Simulation summary

PBEsol ΔSCF on r2SCAN+rVV10 geometries gives a surface Al atom (bonded to 6 O; 5.5 Å below the adsorbate-free surface's top heavy atom) beside reacted XeF2 (split into Xe (with no bond to the surface) and 2 × F (on Al)) on a-Al2O3 (7.2 F/nm²) (coverage 0.90 per nm²) (remark: its lab check passed, but had no case like this; one small patch, and a learned potential made the glass; the surface is metastable, as it has a lower form; other products may be lower) a core-level Al 2p3/2 binding-energy shift (relative to the substrate's own line) of -0.34 eV.